{"compound": "rhombohedral NaNbO3(02-21) slab", "space_group": "R3c, No. 161", "method": "r²SCAN", "specific surface energy [J/m2]": 1.1}
{"compound": "SrTa2O6(112) slab", "space_group": "I4/mmm, No. 139", "method": "r²SCAN", "specific surface energy [J/m2]": 1.4}
{"compound": "ErRu2H5", "space_group": "Cmmm, No. 65", "method": "r²SCAN", "ρ [g/cm^3]": 8.73, "formation energy ΔEcp relative to the most competing phases [meV/atom]": 187, "DOS at EF [per eV per atom]": 0.32}
{"compound": "2H-AuAlO2", "space_group": "P63/mmc", "system": "(10-10) surface", "method": "r²SCAN", "ionization energy [eV]": 4.8}
{"compound": "ZrTi3C2", "space_group": "P-3m1, No. 164", "method": "r²SCAN", "formation enthalpy [eV atom⁻¹]": -0.7}
{"compound": "CdZnTeSe", "space_group": "R3m", "method": "HSE06+D3", "calculated energy gap [eV]": 1.7}
{"compound": "LuCu3O6", "space_group": "C2/m", "method": "r2SCAN+U+rVV10", "ρ [g/cm^3]": 6.65, "formation energy ΔEcp relative to the most competing phases [meV/atom]": 235}
{"compound": "molybdenite (MoS2)", "space_group": "P6_3/mmc, No. 194", "method": "r2SCAN+D4", "magnetic moment per atom [μB per atom]": 0.0}
{"compound": "Hf2TiO6", "space_group": "P2_1/c, No. 14", "method": "r²SCAN", "ρ [g/cm^3]": 8.32, "formation energy ΔEcp relative to the most competing phases [meV/atom]": 23, "E_coh [eV atom⁻¹]": 7.45}
{"compound": "NiZn10Si9P20", "space_group": "I-4, No. 82", "method": "HSE06", "calculated energy gap [eV]": 0.0}
{"compound": "Y2Ge3Cl", "space_group": "Cmcm, No. 63", "method": "r2SCAN+rVV10", "incompressibility [GPa]": 76}
{"compound": "Y10Ge5Sb", "space_group": "Amm2", "method": "r²SCAN", "incompressibility [GPa]": 74}